Simulation summary

Si-I, interstitial He (He_i) diffusion, path: the lowest for long-range travel, charge 0 / HSE06 (remark: the same calculation in r2SCAN missed its lab check) / ΔVm (> 0 if the migration barrier rises under compression) 1.9 Å3 / slope of migration energy vs. tensile biaxial strain in the (001) plane -15 meV/% / minimum strain derivative of the migration barrier over orientations, uniaxial stress along [110] (tensile strain positive) -28 meV/% / max. dE_m/dε over orientations (uniaxial stress ∥ [110], tensile ε > 0) 15 meV/%